Task: estimate the rev-vdW-DF2//r²SCAN+rVV10 result for the reaction Ru(C6H6)(chd) → Ru(chd)* + C6H6* (Ru(C6H6)(chd) = (benzene)(1,3-cyclohexadiene)ruthenium) at a full inhibitor layer of bis(dimethylamino)dimethylsilane (bound by SiMe2(NMe2)2 → SiC4H12N* + C2H6N*; 1.1 per nm²), less one molecule per cell, on bare TiN(100) (1.78 nm² cell) (remark: not checked against measurements; from a constrained structure, not a true saddle).
Answer: transition-state energy (relative to the separated reactants) -0.24 eV, activation barrier (from the adsorbed state) 0.55 eV and shift of the transition-state energy by the inhibitor (inhibited less uninhibited surface, each at its best site) 0.45 eV